DFT results

Calculations on IrSiTi (#189) with r2SCAN yield a mean Bader atomic volume of titanium of 9.8 Å^3, a mean Bader atomic volume of iridium of 21.2 Å^3 and a mean Bader atomic volume of silicon of 12.3 Å^3.
Calculations on O7RuSr3Ti (#107) with r2SCAN yield a magnetization of 0.15 T and a spin polarisation P(E_F) of -98 %.